DFT results

SnGeC6 [P3m1] by DFT-r2SCAN → electronic density of states near the Fermi level (within about 0.2 eV) 0.154 states/eV per atom
NbVW2 [Fm-3m] by DFT-HSE06 → V/N 15.5 Å³/atom
In2AlGaS2Se2 [Pm] by SCAN+rVV10 → harmonic mean of the directional hole effective masses 0.380 m_e
Zn5S2Te3 [R3m] by DFT-PBEsol → average electron effective mass 0.10 m_e